SrLaON (R3m, #160); r2SCAN; rms displacement along one axis at 0 K (Sr): 0.040 Å; rms displacement along one axis at 0 K (La): 0.033 Å; rms displacement along one axis at 0 K (O): 0.067 Å; rms displacement along one axis at 0 K (N): 0.063 Å
AgBiOF₂ (Cmcm, #63); r2SCAN; strongest infrared line: 122 cm-1; strongest infrared line's intensity: 602 km/mol; total infrared intensity: 2191 km/mol; highest polar longitudinal frequency: 511 cm-1
alpha-sodium hexafluoroarsenate; r2SCAN; highest polar longitudinal frequency: 745 cm-1
Cs2PdCl4 (P4/mmm); r2SCAN and r2SCAN+rVV10; electronic permittivity: 2.61; ionic permittivity: 1.75; refractive index: 1.61; birefringence: 0.111; reflectance below the gap: 0.055; electronic polarisability: 21.0 Å³ per formula unit; vs experiment: Cs2PdCl4 (phase not stated): refractive index 1.72 (at 589 nm, in the basal plane)
C₆H₄LiNO₃ (C2/c, #15); r2SCAN+rVV10 (remark: without LO-TO splitting); top optical phonon: 3223 cm-1
K₂ZnP₄O₁₂ (Cc, #9); r2SCAN; largest shear thickness coupling k2: 1.7 %; largest clamped film e31f: 0.23 C/m²; largest harvesting figure: 0.78 GPa
SrCa₅Te₆ (C2/m, #12); r2SCAN+rVV10; rms displacement at 298 K (Te, a): 0.102 Å; rms displacement at 298 K (Te, b): 0.101 Å; rms displacement at 298 K (Te, c): 0.102 Å
BaBi(SeO₃)₂Cl (Cmc2₁, #36); r2SCAN; powder d: 2.81 pm/V; largest d with pump and harmonic polarised alike: 6.56 pm/V; Miller ratio: 0.105 pm/V